Hf4PdAg (space group Cmmm)
functional: PBEsol
density of states within about 0.2 eV of the Fermi level: 0.513 states/eV per atom

W2NbAl (space group P42/mmc)
functional: SCAN
remark: doubtful
density of states within about 0.2 eV of the Fermi level: 0.526 states/eV per atom

PdCu4 (space group I4/m)
functional: r2SCAN+rVV10
density of states within about 0.2 eV of the Fermi level: 0.304 states/eV per atom

V8Au (space group I4/mmm)
functional: HSE06
density of states within about 0.2 eV of the Fermi level: 0.692 states/eV per atom

Ag2MgGeS2Te2 (space group Fmm2)
functional: BEEF-vdW
density of states within about 0.2 eV of the Fermi level: 0.099 states/eV per atom

beta-WP2, +1% equibiaxial strain in (001)
functional: WC
density of states within about 0.2 eV of the Fermi level: 0.193 states/eV per atom

Hf2Ti2N3 (space group Imm2)
functional: HSE12
remark: doubtful: the average over energy may be far from the value at the Fermi level itself, and can even change the other way
density of states within about 0.2 eV of the Fermi level: 0.258 states/eV per atom

Sn5Te (space group C2/m)
functional: SOGGA
density of states within about 0.2 eV of the Fermi level: 0.491 states/eV per atom